DFT results

Task: estimate the r2SCAN result for AgPd7 (Fm-3m).
Answer: unit-cell edge length a 7.862 angstrom, theoretical density 11.66 g/cm³ and mean nearest-neighbour distance 2.780 angstrom

Task: estimate the PBEsol result for HfFeMnSi2 (I-4m2).
Answer: unit-cell edge length a 3.695 angstrom, c-axis length 9.931 angstrom, theoretical density 8.463 g/cm³ and mean nearest-neighbour distance 2.391 angstrom

Task: estimate the PBEsol result for Ni8Mg (I4/mmm) (moments aligned ferromagnetically).
Answer: unit-cell edge length a 7.471 angstrom, c-axis length 3.518 angstrom, theoretical density 8.352 g/cm³ and mean nearest-neighbour distance 2.420 angstrom

Q: What does HSE06 give for In3GaAl3P7 (R3m)?
A: The unit-cell edge length a is 3.994 angstrom, the c-axis length is 68.66 angstrom, the theoretical density is 3.738 g/cm³ and the mean nearest-neighbour distance is 2.409 angstrom.

Task: estimate the HSE06+D3 result for C6F8O4 (P-1) (+1.5% uniaxial strain along [100]).
Answer: unit-cell edge length a 4.549 angstrom, b-axis lattice constant 5.252 angstrom, c-axis length 9.973 angstrom, theoretical density 2.125 g/cm³, mean nearest-neighbour distance 1.301 angstrom and minimum distance from O to its nearest neighbors 1.195 angstrom

Q: What does r2SCAN give for CdPb6STe6 (R3m)?
A: The unit-cell edge length a is 4.519 angstrom, the c-axis length is 77.37 angstrom, the theoretical density is 7.840 g/cm³ and the mean nearest-neighbour distance is 3.166 angstrom.

Q: What does PBEsol give for Pd3Ni3Co2 (P2/m) (under uniaxial strain of +2% in the [010] direction)?
A: The unit-cell edge length a is 4.362 angstrom, the b-axis lattice constant is 2.665 angstrom, the c-axis length is 8.591 angstrom, the theoretical density is 10.46 g/cm³, the mean nearest-neighbour distance is 2.512 angstrom and the minimum distance from Ni to its nearest neighbors is 2.478 angstrom.

Q: What does r2SCAN give for Zn3Cu4 (Immm) (7.5 GPa)?
A: The unit-cell edge length a is 2.608 angstrom, the b-axis lattice constant is 3.459 angstrom, the c-axis length is 18.17 angstrom, the theoretical density is 9.120 g/cm³, the mean nearest-neighbour distance is 2.515 angstrom and the minimum distance from Zn to its nearest neighbors is 2.505 angstrom.

Q: What does PBEsol give for Ag4Co (Ibam) (+1.5% uniaxial strain along [100])?
A: The unit-cell edge length a is 5.552 angstrom, the b-axis lattice constant is 12.39 angstrom, the c-axis length is 4.624 angstrom, the theoretical density is 10.24 g/cm³, the mean nearest-neighbour distance is 2.582 angstrom and the minimum distance from Ag to its nearest neighbors is 2.597 angstrom.

Task: estimate the HSE06+D3 result for SeO2 (P212121) (at 1 GPa).
Answer: unit-cell edge length a 4.275 angstrom, b-axis lattice constant 5.068 angstrom, c-axis length 7.969 angstrom, theoretical density 4.269 g/cm³, mean nearest-neighbour distance 1.671 angstrom and minimum distance from O to its nearest neighbors 1.618 angstrom
When SeO2 (downeyite, P42/mbc) at ambient pressure is measured, the density is 4.15 g/cm³.

Task: estimate the r2SCAN result for MgHf4N5 (I4/m) (-0.75% uniaxial strain along [001]).
Answer: unit-cell edge length a 7.101 angstrom, c-axis length 4.436 angstrom, theoretical density 12.00 g/cm³, mean nearest-neighbour distance 2.219 angstrom, minimum distance from Mg to its nearest neighbors 2.218 angstrom and largest Mg–ligand distance in the first coordination shell 2.225 angstrom

Task: estimate the r2SCAN result for Ag3Cd (P63/mmc) (under biaxial strain of -0.75% in the (0001) plane).
Answer: unit-cell edge length a 5.817 angstrom, c-axis length 4.881 angstrom, theoretical density 10.12 g/cm³, mean nearest-neighbour distance 2.892 angstrom, minimum distance from Ag to its nearest neighbors 2.886 angstrom and largest Ag–ligand distance in the first coordination shell 2.970 angstrom

Task: estimate the r2SCAN result for dinickel germanide (P-62m) (under biaxial strain of +2% in the (0001) plane).
Answer: unit-cell edge length a 6.610 angstrom, c-axis length 2.804 angstrom, theoretical density 8.922 g/cm³, mean nearest-neighbour distance 2.392 angstrom, minimum distance from Ge to its nearest neighbors 2.352 angstrom and largest Ge–ligand distance in the first coordination shell 2.513 angstrom

Q: What does HSE06 give for zinc monoselenide (R3m)?
A: The unit-cell edge length a is 4.028 angstrom, the c-axis length is 29.69 angstrom, the theoretical density is 5.172 g/cm³ and the mean nearest-neighbour distance is 2.468 angstrom.
Experiment gives ZnSe (F-43m) a density of 5.263 g/cm³.

Q: What does r2SCAN give for ZnHf8 (I4/mmm) (2 GPa)?
A: The unit-cell edge length a is 9.368 angstrom, the c-axis length is 4.287 angstrom, the theoretical density is 13.18 g/cm³, the mean nearest-neighbour distance is 3.072 angstrom, the minimum distance from Zn to its nearest neighbors is 3.068 angstrom and the largest Zn–ligand distance in the first coordination shell is 3.120 angstrom.

Q: What does r2SCAN give for RuCoSi4 (R-3m) (at 5 GPa)?
A: The unit-cell edge length a is 3.742 angstrom, the c-axis length is 39.53 angstrom, the theoretical density is 5.659 g/cm³, the mean nearest-neighbour distance is 2.312 angstrom, the minimum distance from Si to its nearest neighbors is 2.226 angstrom and the largest Si–ligand distance in the first coordination shell is 2.652 angstrom.